Calculated properties

Formula & Symmetry & System & Method & Remark & Result & experimental value \\
\hline
triclinic Y$_{15}$Bi$_{16}$NiO$_{48}$ & P1 & - & r²SCAN & - & site magnetic moment (max.) 0.92 μB; saturation magnetic polarisation J$_{s}$ 0.01 T & - \\
Sr7RhRu8F48 & P1 & - & r²SCAN & the magnetic order is undecided & site magnetic moment (max.) 2.17 μB; saturation magnetic polarisation J$_{s}$ 0.10 T; ferromagnetic stabilization energy relative to the lowest competing magnetic order -1 meV per magnetic atom & - \\
Fe3Pt2 & I4/mmm & (105) surface & r²SCAN & - & oxygen adsorption energy calculated with the r²SCAN functional -1.13 eV; nitrogen adsorption energy calculated with the r²SCAN functional -0.53 eV; nitrogen adsorption energy minus oxygen adsorption energy with the r2SCAN meta-GGA functional 0.602 eV & - \\
trigonal AuSb$_{4}$Te$_{7}$ & P$\bar{3}$m1 & - & r²SCAN+D4 & - & formation energy from the elements -0.1 eV/atom & - \\
monoclinic CaAgO$_{2}$ & C2/m & - & the study of doping limits (r²SCAN, against HSE06's band edges) & - & E$_{C}$ − E$_{F}$ at the n-type doping limit -0.43 eV & - \\
monoclinic Mg$_{3}$Ga$_{2}$Se$_{6}$ & C2 & - & G0W0@r²SCAN (with r²SCAN's spin-orbit coupling added) & - & theoretical direct bandgap E$_{g}$,dir (G0W0 with SOC) 3.44 eV; theoretical energy difference between the lowest direct and fundamental quasiparticle gaps (G₀W₀ including spin–orbit coupling) 0.02 eV & - \\
tetragonal Ga$_{2}$AlP$_{3}$ & I$\bar{4}$m2 & - & HSE06 & - & theoretical direct gap E$_{g}$^dir 2.51 eV; theoretical band gap with SOC 2.25 eV & - \\
A-type La$_{2}$O$_{3}$ & - & - & HSE06 & - & formation energy from the elements -3.5 eV/atom & formation enthalpy -1797 kJ/mol \\
YMn8Fe4 & Cm & (010) surface & r²SCAN & - & specific surface energy 1.8 J/m^2 & - \\
monoclinic Li$_{2}$HfO$_{3}$ & C2/c & - & HSE06 & - & theoretical E$_{gap}$ 6.0 eV & - \\
calcite-type GaBO$_{3}$ & - & - & HSE06 (on a learned potential's structures, which DFT didn't relax again where its forces were small, with any size correction from that potential's own relaxations, and in HSE06's lattice) & - & 3D migration barrier of interstitial H (HSE06) 1.003 eV & - \\
cubic Mn$_{2}$FeGe & F$\bar{4}$3m & - & r²SCAN & - & average volume per atom 13 Å³/atom & - \\
monoclinic C$_{2}$H$_{4}$O$_{2}$SeS(100) surface & Pc & - & r²SCAN+rVV10 & - & specific surface energy 0.2 J/m^2 & - \\
rhombohedral NaLaTi$_{2}$O$_{6}$ & R3 & - & HSE06 & - & formation energy from the elements -3.2 eV/atom & - \\
orthorhombic GaHf$_{23}$N$_{12}$ & Pmm2 & - & PBEsol & - & mass density 13.30 g/cc; formation energy with respect to competing phases 115 meV/atom; density of states at the Fermi level 0.43 per eV per atom & - \\
olivine-type LiMgAsO$_{4}$ & - & - & r²SCAN+rVV10 & - & average volume per atom 11 Å³/atom & - \\
monoclinic Nb$_{2}$S & C2/m & - & r²SCAN & - & bulk elastic modulus 139 GPa & - \\
CeCo2Ge2 & I4/mmm & (105) surface & r²SCAN & - & workfunction 3.8 eV & - \\
tetragonal MgPdAl$_{6}$(102) surface & P4/mmm & - & r²SCAN & - & workfunction 4.5 eV & - \\
orthorhombic Ti$_{4}$C$_{3}$(201) surface & Cmmm & - & RPBE & - & E$_{ads}$(N) from RPBE -3.04 eV & - \\
LiZnN & F-43m & neutral N vacancy & r²SCAN & - & total magnetic moment change ΔM upon vacancy formation 0.00 μB & - \\
Ti3SiN & Cmcm & interstitial F & r²SCAN & - & F binding energy (one added atom) 2.46 eV; relaxation volume of one F interstitial 7.7 Å3; ΔM$_{tot}$ of the cell on adding one F atom 0.00 μB & - \\
orthorhombic Cs$_{2}$SiP$_{2}$(010) surface & Ibam & - & r²SCAN & - & ionization potential (IP) 1.9 eV & - \\
hexagonal MgTi$_{5}$Ga$_{3}$ & P6$_{3}$/mcm & - & r²SCAN & the magnetic order is undecided & site magnetic moment (max.) 0.32 μB; saturation magnetic polarisation J$_{s}$ 0.00 T; abs((N_↑ − N_↓)/(N_↑ + N_↓)) at E$_{F}$ 0.00 %; ferromagnetic stabilization energy relative to the lowest competing magnetic order -1 meV per magnetic atom & - \\